Calculated properties

[GGA-PBE] YPd2 (Imma): volume = 20 Å³/atom
[GGA-PBE] ZrBe₂ intermetallic (Fd3̄m): energy of formation = -0.1 eV/atom